optB86b-vdW run on Ba₃Sr₃Ir₃AlGa₂ in Cm, No. 8 (remark: doubtful: it includes the strain energy of another functional's geometry) finished: energy of mixing from BaSrIrGa and BaSrIrAl in the R3m structure = -1.524 meV/atom